We ran MACE-MPA-0 (machine-learned potential) on Ta7Cr6 intermetallic [R-3m] and found that its elastic constant C44 is 51.49 GPa, its Poisson's ratio (Hill average) is 0.377, its longitudinal speed of sound in a polycrystal is 4.706 km/s, its transverse speed of sound in a polycrystal is 2.089 km/s and its elastic Debye temperature is 283.0 K.
We ran DFT (PBEsol) on Ta4Mo2C3 [P3m1] (on the lattice of Ta4Cr2C3) and found that its elastic constant C44 is 171.6 GPa, its Poisson's ratio (Hill average) is 0.287, its longitudinal speed of sound in a polycrystal is 6.538 km/s, its transverse speed of sound in a polycrystal is 3.574 km/s and its elastic Debye temperature is 514.1 K.